{"formula": "the reaction Rh(CH2CHCH2)2* → Rh(CH2CHCH2)(CH2CHCH)* + H* on Al/Rh-terminated RhAl(110)", "xc": "optB88-vdW//rev-vdW-DF2", "remark": "this method puts whole depositions too far uphill", "energy of reaction with all species adsorbed separately [eV]": -0.47}
{"formula": "GaN (wurtzite), Mg content 16.7% and Si content 16.7% of cation sites", "case": "zero stress, single Ga₃₂Mg₈Si₈N₄₈ SQS, homogeneous polarization switching via the nonpolar h-BN-like phase", "xc": "HSE06 on r²SCAN+rVV10 geometries", "remark": "not checked against measurements", "energy barrier for polarization reversal [meV per formula unit]": 428.5}
{"formula": "gas-phase dissociative ionization e⁻ + MoCp(NH2) → Mo(NH2)⁺ + Cp + 2 e⁻", "xc": "B2GP-PLYP-D3(BJ)//ωB97X-D3(BJ)", "remark": "not checked against measurements", "Eth (thermochemical, 0 K) [eV]": 10.86}
{"formula": "rutile cell of 8 TiO₂ formula units with 2 Ti replaced with Ga and 1 O atom removed", "case": "coherent epitaxial (110) film on IrO₂, most stable of the arrangements tested, P1 structure", "xc": "r²SCAN+rVV10", "remark": "not checked against measurements; for one orientation of the dopants", "strain energy relative to the unstrained cell [meV per formula unit]": 106.1, "⟨σ∥⟩ (tension positive) [GPa]": 6.5, "imposed in-plane lattice strain via the basal cell edge (+ = tensile) [%]": -2.33, "in-plane lattice-mismatch strain via c (negative if compressive) [%]": 6.29}
{"formula": "interstitial H near the interface of Al2O3 on As-terminated In0.5Ga0.5As(001)", "case": "in In₀.₅Ga₀.₅As at a distance of 1.6 Å from its lower As-terminated (001) interface with Al₂O₃ (no. 2), 1-fold As-coordinated at q = +1, 1-fold at q = -1", "xc": "TASK", "remark": "one site in one model; its depth differs with its charge; the same calculation in HSE06 missed its lab check", "defect transition level (+1/-1) above EV of In₀.₅Ga₀.₅As [eV]": 0.43}
{"formula": "In-Ga-Zn oxide (amorphous, 1:3:2 metal atomic ratio)", "case": "O vacancy holding one H (charge 0; as H on metal; the missing O was bonded to 2 Ga and 1 Zn; nearest metals Ga at 1.7 Å, Zn at 1.9 Å, Ga at 1.9 Å, Ga at 2.9 Å and Zn at 3.5 Å)", "xc": "HSE06 hybrid DFT", "remark": "not checked against measurements; a learned potential made the glass", "energy of charge state q minus the mean energy of states q−1 and q+1 (q is never stable when positive) [eV]": 0.34}
{"formula": "diamond cubic Si", "sg": "Fd-3m", "case": "Al on Si's site next to a vacancy of Si, net spin 1 μB at charge 0 and 2 μB at charge -1", "xc": "HSE06 hybrid DFT", "remark": "the spin is unsure; such values missed their lab check", "spectral width of the emission at T = 0 K (e⁻ capture, initial q = 0) [eV]": 0.09, "free-to-bound emission linewidth at 0 K (hole capture in charge state -1) [eV]": 0.04}
{"formula": "isolated Ru adatom on a pseudomorphic Rh monolayer on Cu(111)", "xc": "RPBE", "remark": "the same calculation in r2SCAN+rVV10 missed its lab check on metal adatoms; functionals disagree on its spin; the added element's arrangement is assumed", "ΔE_ads from the free atom (negative = exothermic) [eV]": -3.890}
{"formula": "wurtzite Al₀.₇₅Sc₀.₂₅N with 8.33% Lu on the cation sublattice", "case": "no applied stress, one SQS realization with cell contents Al₃₂Sc₁₂Lu₄N₄₈", "xc": "r2SCAN meta-GGA", "remark": "not checked against measurements", "cell length a [Å]": 3.277, "cell length c [Å]": 5.036}
{"formula": "MgO", "sg": "#225", "case": "Zr_Mg defect, global-minimum configuration found for each charge state", "xc": "HSE06 hybrid DFT", "remark": "not checked against measurements", "V_rel (q = +2, EF = VBM) [Å3]": 10.2, "relaxation volume of the defect with charge +2, electron chemical potential at the CBM [Å3]": 30.9, "gradient of formation energy against tensile biaxial strain, (001) plane, charge +2, p-type limit (EF at VBM) [meV/%]": -145, "strain derivative of the defect formation energy under uniaxial tension along [110], charge state +2, Fermi level at the VBM [meV/%]": -69}
{"formula": "GaN (wurtzite), Zn content 16.7% and Hf content 16.7% of cation sites", "case": "(0001) layer biaxially strained by 0%, one quasi-random Ga₃₂Zn₈Hf₈N₄₈ structure, one polar domain", "xc": "r²SCAN+rVV10", "remark": "this method missed its lab check", "d33,f along the film normal [pm/V]": 5.88}
{"formula": "wurtzite AlN", "sg": "P63mc", "case": "W on Al's site, in its lowest form at each charge", "xc": "HSE06 hybrid DFT", "remark": "not checked against measurements", "lowest principal value of the elastic dipole tensor for q = +3, EF = E_VBM (positive = expansive) [eV]": 1.2, "P2 (principal elastic dipole components ordered P1 ≤ P2 ≤ P3, positive = expansive), q = +3, EF = E_VBM [eV]": 1.2, "P_max(q = +3, EF = E_VBM), largest eigenvalue of the elastic dipole tensor (positive = expansion) [eV]": 22.7}